First-principles data

formula; symmetry; system; functional; result
AgBaTeF; P4/nmm, No. 129; -; QSGW with the vertex; "band gap by QSGW with the vertex 3.08 eV; least direct gap by QSGW with the vertex 3.08 eV"
Mo₂Ta; I4/mmm, No. 139; (213) facet; r²SCAN+rVV10; work function 4.07 eV